Simulation summary

[r²SCAN] Al₈SbAs₇ (space group F-43m), interstitial potassium atom (Kᵢ), ordered alloy: nearest-neighbour distance dNN of K (neighbour: Al), charge +1 = 2.74 Å